DFT results

According to PBE0-D3(BJ)/SMD//B3LYP-D4, the Si-N cleavage reaction in silicon nitride wet etching by aqueous H2PO4⁻ (model cluster Si(NHSiH3)2(NH2)-NH2) (3 further explicit waters, etchant at 1 mol/L, associative path) (remark: this method missed its lab check) has a G(reactant complex) − G(separated reactants) at 25 °C of 10.4 kJ/mol, a Gibbs free energy of the first transition state (Si-O bond formation) relative to the separated reactants at 25 °C of 31.2 kJ/mol, a Gibbs energy change from the separated reactants to the first intermediate (adduct) at 25 °C of -27.4 kJ/mol, a ΔG of the second intermediate vs. separated reactants (adduct, 25 °C) of -22.7 kJ/mol, a ΔG of TS2 vs. separated reactants (H transfer, 25 °C) of -21.4 kJ/mol and a relative Gibbs energy of intermediate 3 (adduct, 25 °C, separated reactants = 0) of -26.9 kJ/mol.